Simulation summary

crystal & symmetry & theory & remark & ω$_{max}$(Γ) [cm-1] \\
\hline
CuIn2BiSe2 & I-4m2 & PBEsol & without LO-TO splitting & 192 \\